ordered Cd0.5Hg0.25Zn0.25Se (P-4m2), neutral Vac_{Zn}, 32-site supercell / DFT (LDA) / calculated electronic gap between occupied and empty levels: 0.000 eV
In2NP (Cm), neutral O interstitial, 36-atom cell / hybrid DFT (HSE06) / calculated electronic gap between occupied and empty levels: 0.108 eV
MgNbRuIr (F-43m), neutral Vac_{Ru}, 32-site supercell / hybrid DFT (HSE06) / calculated electronic gap between occupied and empty levels: 0.000 eV
pilsenite (Bi4Te3), Br_{Te} (6-fold site), 1 in every 12 substituted / TM / calculated electronic gap between occupied and empty levels: 0.000 eV
Cs2MoCl4Br2 (I4/mmm), Rb_{Cs}, 1 in every 8 substituted / hybrid DFT (HSE06) / calculated electronic gap between occupied and empty levels: 1.400 eV / total spin magnetic moment of the cell: 8 μ_B / highest spin moment of any atom: 1.717 μ_B
copper metasilicate (Pmma), P_{Si}, P doping level: 25% / HSE12s (remark: not the ground state) / calculated electronic gap between occupied and empty levels: 0.000 eV / total spin magnetic moment of the cell: 3 μ_B / highest spin moment of any atom: 0.612 μ_B
In7P3As4 (R3), Ge substituting for As (site 2 of 2), 1 in 8 / DFT-PBEsol / calculated electronic gap between occupied and empty levels: 0.000 eV
CaIn2Bi2 (P63/mmc), La substituting for Ca, 1 in 6 / mBEEF / calculated electronic gap between occupied and empty levels: 0.000 eV